First-principles data

HSE06//r²SCAN+rVV10 predicts that the removal of one surface atom as SiF4(g) on Si(111)-(2×2) with adatoms and rest atoms and 3.9 HF nm⁻² adsorbed on the initially clean surface (in-plane supercell area: 1.53 nm2) (remark: not checked against measurements; a rebuilt layer, which a real surface needn't reach; an upper bound) has an energy cost of removal at the easiest site found, with any ligands abstracted from the surface of 2.05 eV.
PBEsol ΔSCF on HSE06 geometries predicts that a Si atom (bonded to 3 Ge at 2.36 to 2.38 Å and 1 Si at 2.38 Å; 5.5 Å from the defect's centre; 6.0 Å into the Si0.5Ge0.5 from the Si0.5Ge0.5/SiO2 interface at the channel's upper face) at interstitial H (charge +1; 8.1 Å into the Si0.5Ge0.5 from the Si0.5Ge0.5/SiO2 interface at the channel's lower face) in a stack of HfO2 with an interfacial layer of SiO2 on Si0.5Ge0.5(001) strained to match silicon (remark: atoms' shifts narrowly missed their lab check; one small model of the interface; the alloy is an ordered stand-in; includes a wider rearrangement of the stack; atoms move off their sites; the frozen core made Si's shifts 12% too large in test molecules) has a Si 2p binding energy minus its average over interior sites of the Si0.5Ge0.5 without the defect of 0.15 eV, an initial-state Si 2p CLS vs. the mean line of the defect-free Si0.5Ge0.5 interior of 0.16 eV and a final-state contribution to the Si 2p binding-energy shift relative to the mean line inside defect-free Si0.5Ge0.5 of -0.01 eV.
hybrid DFT (HSE06) gives O interstitial near the HfSiO4–Si(001) interface (depth 0.5 Å into Si measured from interface 2, the lower Si(001) face facing HfSiO4, 3 Si bonding partners at charge +2, 2 Si at charge -2) (remark: one site in one model; a metastable level; not converged with the cell's size; its depth differs with its charge; this method missed its lab check; includes rebonding) a vertical CTL (+2 → +1) referenced to the Si VBM of 0.79 eV, a reorganisation energy released in charge state +1 after vertical charge transition from +2 of 0.56 eV and a 1D configuration coordinate offset ΔQ, charge states +2/+1 of 7.7 amu^½ Å.
DFT (r2SCAN) gives an O atom (bonded to 3 In and 1 Zn; 3.63 Å from the defect) at an O vacancy (charge +2; the missing O was bonded to 4 In; nearest metals In at 2.4 Å, In at 2.4 Å, In at 2.7 Å, In at 2.9 Å and Zn at 3.6 Å) in amorphous In-Zn mixed oxide with a molar In-to-Zn ratio of 2:1 (remark: such values missed their lab check; a learned potential made the glass) a NQCC C_Q for ¹⁷O of -1.80 MHz and a quadrupolar asymmetry parameter ηQ of 0.65.
rev-vdW-DF2 gives CCHCHCHCC adsorbed on the Si-terminated (112) surface of tetragonal WSi2 precovered with Si at 14.5 nm⁻² (periodic surface cell of 1.24 square nanometres) (remark: the surface itself rearranges; the layer rearranges into a higher form than its reference, and a lower one may exist; the search may have missed a lower arrangement of the layer) a q_Bader(ads) of -3.49 e, a work function shift upon adsorption of -0.26 eV and a maximum harmonic vibrational wavenumber of the adsorbate of 3068 cm-1.
r²SCAN+rVV10 gives polar orthorhombic (Pca21) HfO2 with Pr on 6.25% of the cation sites and compensating vacancies on 1.56% of the O sites (stress-free, one quasi-random Hf30Pr2O63 cell, uniform polarization reversal through the tetragonal structure) (remark: the tetragonal structure is distorted) a mean anion travel with respect to the cation sublattice of 0.533 Å and a path-averaged effective charge of an anion of -1.94 e.
HISS + transition-state theory with a kT/h prefactor predicts that an As dangling bond (backed by one As, one Ga and one In) near the interface of Al2O3 on As-terminated In0.5Ga0.5As(001) (1.4 Å into the In0.5Ga0.5As from interface 2, the lower As-terminated (001) face of In0.5Ga0.5As against Al2O3, total charge 0, reaction: As-H + H′2 → As-H′ + HH′) (remark: one path at one site in one model; an end point may not be fully relaxed; more than one step, with one saddle converged; not checked against measurements) has a log10(k_rev/s⁻¹) with zero-point energy correction at 125 °C of 0.9 and a log10(k_rev/s⁻¹) with zero-point energy correction at 400 °C of 6.1.
rev-vdW-DF2 predicts that MoO2Br2(ads) → MoO2Br(ads) + Br(ads) on Mo(321) at an O precoverage of 10.8 nm⁻² (periodic surface cell of 1.11 square nanometres) (remark: this method missed its lab check on clean surfaces' barriers; the layer rearranges into a higher form than its reference, and a lower one may exist) has an activation barrier relative to the adsorbed reactant of 0.55 eV and an ETS relative to the gas-phase reactant of -2.86 eV.
harmonic transition-state theory on rev-vdW-DF2 predicts that the reaction Ru(dmbd)(CO)3* → Ru(CO)3* + dmbd* on Ru(0001) precovered with 7.5 NH per nm² (1.59 nm² cell, dmbd: 2,3-dimethylbutadiene) (remark: this method missed its lab check on clean surfaces' barriers; a ligand is bound by another atom than usual; the layer has a lower arrangement that the search missed; a lower path may have been missed; only an estimate, as no saddle converged; may be too fast, as any rise to the separated fragments isn't counted) has a log₁₀ of the forward rate constant kf (s⁻¹) at 200 °C of 1.7, a log₁₀ of the forward rate constant kf (s⁻¹) at 300 °C of 4.1 and a log₁₀ of the forward rate constant kf (s⁻¹) at 400 °C of 5.8.
DFT-PBEsol gives the band of the umbrella of CH3 bonded to Si (3 modes per cell) at the reacting site after the step O-H* + SiMe3(NMe2) → O-SiMe3* + HNMe2 on (0001) surface of β-Si3N4 bearing 6.0 OH and 6.0 NH per square nanometer (slab model with a cell area of 1.5 nm²) (remark: not checked against measurements; the product may have lower forms; rough, from few k-points) an IR band intensity per simulation cell (sum over both field directions parallel to the surface) of 87 km/mol.
rev-vdW-DF2//r²SCAN+rVV10 gives the reaction H2S → SH* + H* (dissociative adsorption) on bare InP(110) facet (1.47 nm² simulation cell) (remark: not checked against measurements) an adsorption energy before reaction (negative if bound) of -0.79 eV and a reaction energy ΔE, separated reactants → product of -1.02 eV.
PBEsol ΔSCF on r²SCAN+rVV10 geometries gives a Hf atom (bonded to 3 N and C, and to 2 O of the surface) of intact adsorbed HfCp(NMe2)3 on beta-Ga2O3 (010) (clean surface) (surface concentration Γ = 0.73 nm⁻²) (remark: not checked against measurements; the surface is metastable, as it has a lower form; partly dissociated, with a bond stretched by over 18%; a bond of the surface opens; less sure for a transition metal in a compound) a Hf 4f7/2 binding energy shift with respect to Hf coordinated by 3 N and 5 C in gas-phase CpHf(NMe2)3 of 1.99 eV.
rev-vdW-DF2 with HSE06 band edges predicts that a Fe substitutional on Zn in ordered Mg0.5Zn0.5O (Pmc2_1) (ordered alloy, elemental reference states for all atomic chemical potentials) (remark: not checked against measurements) has a defect formation energy at mid-gap of 0.17 eV and a stable charge state q at midgap EF of 1 e.
r²SCAN on HSE06 geometries gives the vacancy-F pair (v(O)–F(O)) in hafnon (HfO4Si) (charge 0, spin 1/2, about Cs symmetry, nucleus: Hf with 7 O at 2.08 to 2.27 Å, 2.98 Å from the atom with the most spin) (remark: hardly checked against measurements for such a metal; this charge is never the stable one; the orbital term is left out, and may be large; the isotropic part lacks core polarization) an isotropic hyperfine coupling constant of ¹⁷⁷Hf of 36.1 MHz and an axial part (A∥ − A_iso)/2 of the ¹⁷⁷Hf hyperfine tensor of 1.98 MHz.
r²SCAN+rVV10//rev-vdW-DF2 predicts that the elementary step *Hf(NH3)F3 → *Hf(NH2)(HF)F2 on the Hf/N-terminated (100) surface of HfN (remark: the same calculation in rev-vdW-DF2 missed its lab check) has an activation barrier relative to the adsorbed reactant of 1.74 eV.
r²SCAN+rVV10 predicts that the band of the Hf-Cl stretch of Cl bonded to Hf (the lower in wavenumber of 2 such; one mode per cell) at the reacting site after the step HfCl4 → HfCl3* + Cl* on InAs(110) (bare) (slab model with a cell area of 1.6 nm²) (remark: noisy force constants; the product may have lower forms) has a harmonic normal-mode frequency of 355 cm-1.